Compound & Symmetry & Theory & Shear modulus [GPa] & Young's modulus [GPa] \\
\hline
tetragonal Sc₅Cu₂Sb & I4/mcm, No. 140 & DFT-r2SCAN & 29 & 78 \\
rhombohedral TlBiO₃ & R3c, No. 161 & DFT-r2SCAN & 15 & 43 \\
monoclinic Ga₂(SO₄)(TeO₃)(OH)₂ & P2₁/m, No. 11 & r2SCAN+D4 & 30 & 78 \\
C14 HfFe2 & P63/mmc & DFT-r2SCAN & 92 & 229 \\
orthorhombic Ta₅Ru₃ & Cmmm, No. 65 & DFT-r2SCAN & 106 & 280 \\
orthorhombic MgCd₂Se₃ & Cmc2₁, No. 36 & r2SCAN+rVV10 & 15 & 41 \\
scheelite-type SrZnF₄ & - & r2SCAN+rVV10 & 17 & 47 \\
tetragonal CaZrSb & P4/nmm, No. 129 & DFT-r2SCAN & 38 & 96 \\
monoclinic Ba₂Y₂O₅ & C2/m, No. 12 & DFT-r2SCAN & 44 & 116 \\
trigonal Ga₂Al₄O₉ & P3̄c1, No. 165 & r2SCAN+rVV10 & 142 & 359 \\
tetragonal MgAg₅Zn₄ & P4/mmm, No. 123 & DFT-r2SCAN & 32 & 86 \\
monoclinic SnIrSe & P2₁/c, No. 14 & r2SCAN+rVV10 & 82 & 204 \\
cubic Ba₂ZnWO₆ & Fm3̄m, No. 225 & r2SCAN+rVV10 & 66 & 173 \\
orthorhombic Ti₃GeO₈ & Cmmm, No. 65 & DFT-r2SCAN & 125 & 320 \\
cubic RhCuAl₂ & Fm3̄m, No. 225 & DFT-r2SCAN & 61 & 165 \\
alpha-V2O5 & Pmmn & r2SCAN+rVV10 & 40 & 102 \\